monoclinic La2TaNbS8 in C2, #5 was studied in PBEsol+DMFT, where its maximum long-time d-shell magnetic moment in the paramagnetic phase equals 0.073 μB and its maximum short-time (τ = 0) d-shell moment equals 1.629 μB.
Within PBEsol+DMFT, orthorhombic BaRh2GeAs in Fmm2, #42 is found to have a maximum long-time d-shell magnetic moment in the paramagnetic phase of 0.033 μB, a maximum short-time (τ = 0) d-shell moment of 1.190 μB and a quasiparticle mass enhancement factor m*/m_b of 1.053.
Within PBEsol+DMFT, tetragonal Sr2Au2NiO2Se2 in I4/mmm, #139 (cell parameters taken from Sr2Ag2NiO2Se2) is found to have a maximum long-time d-shell magnetic moment in the paramagnetic phase of 1.806 μB and a maximum short-time (τ = 0) d-shell moment of 1.864 μB.
Within PBEsol+DMFT, CuAl2-type Zr2Ni is found to have a maximum long-time d-shell magnetic moment in the paramagnetic phase of 0.030 μB, a maximum short-time (τ = 0) d-shell moment of 1.039 μB and a quasiparticle mass enhancement factor m*/m_b of 1.051.
Within PBEsol+DMFT, trigonal HfPd2O6 in P-31m, #162 is found to have a maximum long-time d-shell magnetic moment in the paramagnetic phase of 0.000 μB and a maximum short-time (τ = 0) d-shell moment of 1.098 μB.
Within PBEsol+DMFT, tetragonal TaZrCrRu in P4mm, #99 is found to have a maximum long-time d-shell magnetic moment in the paramagnetic phase of 0.544 μB, a maximum short-time (τ = 0) d-shell moment of 2.003 μB and a quasiparticle mass enhancement factor m*/m_b of 1.378.
Nd2CuO4-type La2PdO4 was studied in PBEsol+DMFT, where its maximum long-time d-shell magnetic moment in the paramagnetic phase equals 0.046 μB, its maximum short-time (τ = 0) d-shell moment equals 0.848 μB and its quasiparticle mass enhancement factor m*/m_b equals 1.102.
Within PBEsol+DMFT, trigonal NiAuIn2 in P-3m1, #164 is found to have a maximum long-time d-shell magnetic moment in the paramagnetic phase of 0.033 μB, a maximum short-time (τ = 0) d-shell moment of 0.947 μB and a quasiparticle mass enhancement factor m*/m_b of 1.112.
hexagonal Be2Nb in P6/mmm, #191 was studied in PBEsol+DMFT, where its maximum long-time d-shell magnetic moment in the paramagnetic phase equals 0.127 μB, its maximum short-time (τ = 0) d-shell moment equals 1.768 μB and its quasiparticle mass enhancement factor m*/m_b equals 1.106.
Within PBEsol+DMFT, Zr3NiO in Cmcm is found to have a maximum long-time d-shell magnetic moment in the paramagnetic phase of 0.043 μB, a maximum short-time (τ = 0) d-shell moment of 1.060 μB and a quasiparticle mass enhancement factor m*/m_b of 1.058.
Within PBEsol+DMFT, hexagonal CuF3 (copper(III) fluoride) in P6322, #182 (-1% equibiaxial strain in (10-10)) is found to have a maximum long-time d-shell magnetic moment in the paramagnetic phase of 1.786 μB and a maximum short-time (τ = 0) d-shell moment of 1.837 μB.
Within PBEsol+DMFT, tetragonal VPtAl2 in P4/mmm, #123 is found to have a maximum long-time d-shell magnetic moment in the paramagnetic phase of 1.159 μB, a maximum short-time (τ = 0) d-shell moment of 2.196 μB and a quasiparticle mass enhancement factor m*/m_b of 2.149.
MnCo2Pb3 in Cmmm (on the lattice of MnCo2Sn3) was studied in PBEsol+DMFT, where its maximum long-time d-shell magnetic moment in the paramagnetic phase equals 3.017 μB and its maximum short-time (τ = 0) d-shell moment equals 3.253 μB.
trigonal TiSi3C4 in P3m1, #156 was studied in PBEsol+DMFT, where its maximum long-time d-shell magnetic moment in the paramagnetic phase equals 0.045 μB and its maximum short-time (τ = 0) d-shell moment equals 1.468 μB.
tetragonal V2Pb in I4/mmm, #139 was studied in PBEsol+DMFT, where its maximum long-time d-shell magnetic moment in the paramagnetic phase equals 0.268 μB, its maximum short-time (τ = 0) d-shell moment equals 1.967 μB and its quasiparticle mass enhancement factor m*/m_b equals 1.395.
cubic Ti7AlN2 in Fm-3m, #225 was studied in PBEsol+DMFT, where its maximum long-time d-shell magnetic moment in the paramagnetic phase equals 0.533 μB, its maximum short-time (τ = 0) d-shell moment equals 1.711 μB and its quasiparticle mass enhancement factor m*/m_b equals 1.321.